First-principles data

With r2SCAN+D3(BJ), we obtain for a sheet of MoSeTe (P-3m1) (1 layer) a hole mass (harmonic mean over directions) of 0.760 m_e. With PBE+D3(BJ), we obtain for a sheet of PtS2 (P-3m1) (5 layers) a hole mass (harmonic mean over directions) of 1.563 m_e.